[LAK] Hf1 S2 (P6_3mc, No. 186): calculated smallest direct gap = 2.445 eV